DFT results

We ran LAK + Boltzmann transport with a constant relaxation time on Co3ZrB2 in No. 166 (r2SCAN-relaxed structure) (remark: the same calculation in r2SCAN missed its lab check on Hall coefficients for a constant mean free path; so anisotropic that a polycrystal's value can lie far from the mean) and found that its ordinary weak-field Hall coefficient at 295 K (negative if electron-like) (field along a) is 3.56 ×10⁻¹⁰ m³/C, its ordinary weak-field Hall coefficient at 295 K (negative if electron-like) (field along c) is -1.90 ×10⁻¹⁰ m³/C and its ordinary weak-field Hall coefficient at 295 K (negative if electron-like) (averaged over directions) is 1.74 ×10⁻¹⁰ m³/C.